We ran WC on tetragonal La$_2$Sc$_4$In$_3$Ga$_3$ (#139) (remark: doubtful: it includes the strain energy of another functional's geometry) and found that its LaSc$_2$In$_3$–LaSc$_2$Ga$_3$ mixing energy (P4/mmm endmembers as reference) is 28.49 meV per atom.